DFT results

[r2SCAN+rVV10] hydrogen-passivated Ge(100)-2×1 surface with one hydrogen atom on each dimer atom, etch step (*Ge)2(*GeH)GeH + H2O(g) → (*Ge)2(*GeH)Ge(OH) + H2(g) (H2O replacing H), 1.28 nm² supercell: length of the newly formed Ge–O bond in the product = 1.80 Å